We ran DFT-PBE on YFe3Pt2 (#191) and found that its heat of formation is -0.42 eV/atom.

When W5C4 (#166) is calculated with DFT-r2SCAN, the average volume per atom is 11.1 A^3/atom.